compound; space group; system; theory; net magnetic moment [μB per atom]
KNaMnCl6; C2; spins up-up-down; GGA-PBEsol; 0.1
F12MnSnTl4; R-3m, no. 166; at 8 GPa; GGA-PBEsol; 0.2